Simulation summary

Compound  Symmetry  Theory  Calculated VBM–CBM gap [eV]
thortveitite-type magnesium pyroarsenate  C2/m  G0W0 with spin-orbit coupling  6.87
Cs<sub>2</sub>NiAs<sub>2</sub>  Cmcm  HSE06  0.00
Cl₆GeMgRb₂  Amm2  r2SCAN+rVV10  1.94
HgAlCl4  P-1  HSE06  3.67